Simulation summary

DLPNO-CCSD(T)/CBS//B3LYP-D4 plus ωB97M-V/SMD solvation run on OH⁻-driven cleavage of the Si-O linkage of Si(OH)3-OH in water, 1 M etchant, 2 more waters treated explicitly, associative channel (remark: this method missed its lab check) finished: Gibbs energy of the reactant complex relative to the separated reactants (25 °C) = -18.0 kJ/mol, Gibbs energy of the first transition state relative to the separated reactants (Si-O forms, 25 °C) = 28.6 kJ/mol, Gibbs energy of the intermediate relative to the separated reactants (adduct, 25 °C) = -0.2 kJ/mol, Gibbs energy of the second transition state relative to the separated reactants (Si-O breaks, 25 °C) = 30.2 kJ/mol, Gibbs energy of the product complex relative to the separated reactants (25 °C) = -23.4 kJ/mol